First-principles data

Crystal & System & Theory & Remark & Result \\
\hline
H/Ge(100)-(2×1) at one H per dimer atom & GeCl4 adsorbed, in-plane cell area 1.28 nm², pressure of the gas 10 Pa & transition-state theory on optB88-vdW//r2SCAN+rVV10 & not checked against measurements & common logarithm of the fraction of sites occupied by the intact molecule at equilibrium at 250 °C, disregarding reactions -8.2 \\
a-Al2O3 (7.2 OH/nm²) & Mo(CO)6 adsorbed on a full inhibitor layer of butylphosphonic acid (bound by BuPO3H2 + OH* → PC4H10O3* + H2O; 5.4 per nm²), less one molecule per cell,, in-plane cell area 1.11 nm², pressure of the gas 10 Pa & transition-state theory on r2SCAN+rVV10 & not checked against measurements; one patch of a glass that a learned potential made; the reference layer relaxed to a lower form; the slab has a lower form; with estimated vibrations & common logarithm of the fraction of sites occupied by the intact molecule at equilibrium at 250 °C, disregarding reactions -7.4 \\
a-Si3N4 with 4.3 F/nm² and 4.3 NH/nm² & tricarbonyl(trimethylenemethane)ruthenium adsorbed, in-plane cell area 1.16 nm², pressure of the gas 10 Pa & transition-state theory on HSE06-D3(BJ)//r2SCAN+rVV10 & not checked against measurements; one patch of a glass that a learned potential made; the slab has a lower form & common logarithm of the fraction of sites occupied by the intact molecule at equilibrium at 250 °C, disregarding reactions -6.6 \\
clean Cu(111) surface & tetraisopropoxohafnium adsorbed on a full inhibitor layer of aniline (bound by aniline → C6H6N* + ½ H2; 5.4 per nm²), less one molecule per cell,, in-plane cell area 1.48 nm², pressure of the gas 10 Pa & transition-state theory on rev-vdW-DF2//r2SCAN+rVV10 & not checked against measurements; with estimated vibrations & common logarithm of the fraction of sites occupied by the intact molecule at equilibrium at 250 °C, disregarding reactions -9.3 \\
pristine TiN(100) & isopropoxodimethylaluminium adsorbed, in-plane cell area 1.16 nm², pressure of the gas 10 Pa & transition-state theory on r2SCAN+rVV10 & not checked against measurements & common logarithm of the fraction of sites occupied by the intact molecule at equilibrium at 250 °C, disregarding reactions 0.0 \\
amorphous SiO2 with 4.1 OH per nm² & HfCl4 adsorbed on a full inhibitor layer of acetic acid (bound by AcOH + OH* → C2H3O2* + H2O; 3.4 per nm²), less one molecule per cell,, 1.45 nm² cell, gas at 10 Pa & transition-state theory on HSE06-D3(BJ)//r2SCAN+rVV10 & not checked against measurements; one patch of a glass that a learned potential made; the slab has a lower form; with estimated vibrations & common logarithm of the fraction of sites occupied by the intact molecule at equilibrium at 250 °C, disregarding reactions -1.7 \\
a-HfO2 (6.7 OH/nm²) & tetrakis(dimethylamido)hafnium adsorbed on a full inhibitor layer of ethanol (bound by EtOH + OH* → C2H5O* + H2O; 5.9 per nm²), in-plane cell area 1.19 nm², pressure of the gas 10 Pa & transition-state theory on optB88-vdW//r2SCAN+rVV10 & not checked against measurements; one patch of a glass that a learned potential made; with estimated vibrations & common logarithm of the fraction of sites occupied by the intact molecule at equilibrium at 250 °C, disregarding reactions -5.6 \\
bare Ru(0001) & tricarbonyl(1,3-cyclohexadiene)ruthenium adsorbed on a full inhibitor layer of aniline (bound by aniline → C6H6N* + ½ H2; 1.9 per nm²), 1.57 nm² cell, gas at 10 Pa & transition-state theory on optB88-vdW//r2SCAN+rVV10 & not checked against measurements; with estimated vibrations & common logarithm of the fraction of sites occupied by the intact molecule at equilibrium at 250 °C, disregarding reactions -5.7 \\
clean Co(0001) surface & bis(ethylcyclopentadienyl)ruthenium adsorbed on a full inhibitor layer of ethanol (bound by EtOH → C2H5O* + ½ H2; 5.4 per nm²), in-plane cell area 1.47 nm², pressure of the gas 10 Pa & transition-state theory on r2SCAN+rVV10 & not checked against measurements; with estimated vibrations & common logarithm of the fraction of sites occupied by the intact molecule at equilibrium at 250 °C, disregarding reactions -9.1 \\
a-TiO2 (4.1 OH/nm²) & 3-hexyne adsorbed, in-plane cell area 1.46 nm², pressure of the gas 10 Pa & transition-state theory on rev-vdW-DF2//r2SCAN+rVV10 & not checked against measurements; one patch of a glass that a learned potential made & common logarithm of the fraction of sites occupied by the intact molecule at equilibrium at 250 °C, disregarding reactions -5.6 \\
bare Mo(110) & MoO2Cl2 adsorbed on a full inhibitor layer of benzaldehyde (bound by benzaldehyde → C7H5O* + ½ H2; 2.0 per nm²), less one molecule per cell,, 1.54 nm² cell, gas at 10 Pa & transition-state theory on rev-vdW-DF2//r2SCAN+rVV10 & not checked against measurements; with estimated vibrations & common logarithm of the fraction of sites occupied by the intact molecule at equilibrium at 400 °C, disregarding reactions 0.0 \\
bare C54-TiSi2(001) slab & MoCl5 adsorbed on a full inhibitor layer of acetylacetone (enol) (bound by Hacac → C5H7O2* + H*; 2.6 per nm²), less one molecule per cell,, in-plane cell area 1.57 nm², pressure of the gas 10 Pa & transition-state theory on r2SCAN+rVV10 & not checked against measurements; the slab has a lower form; with estimated vibrations & common logarithm of the fraction of sites occupied by the intact molecule at equilibrium at 400 °C, disregarding reactions 0.0 \\
clean W(110) surface & bis(ethylbenzene)molybdenum adsorbed on a full inhibitor layer of acetic acid (bound by AcOH → C2H3O2* + ½ H2; 7.4 per nm²), in-plane cell area 1.48 nm², pressure of the gas 10 Pa & transition-state theory on rev-vdW-DF2//r2SCAN+rVV10 & not checked against measurements; with estimated vibrations & common logarithm of the fraction of sites occupied by the intact molecule at equilibrium at 250 °C, disregarding reactions -9.4 \\
hydroxylated monoclinic ZrO2(-111) with 4.5 bridging OH nm⁻² & tetrakis(dimethylamido)zirconium adsorbed on a full inhibitor layer of acetic acid (bound by AcOH + OH* → C2H3O2* + H2O; 4.5 per nm²), less one molecule per cell,, in-plane cell area 1.33 nm², pressure of the gas 10 Pa & transition-state theory on ωB97M-V//r2SCAN+rVV10 & not checked against measurements; with estimated vibrations & common logarithm of the fraction of sites occupied by the intact molecule at equilibrium at 250 °C, disregarding reactions -6.8 \\